Computed values

HSE06 at r²SCAN's lattice run on 4H-SiC, pair made of an arsenic-on-silicon substitution and a hydrogen interstitial, 4H structure, net charge 0, Cs-symmetric geometry finished: mean distance from H to 3 Si neighbours (for the defect's H) = 1.805 Å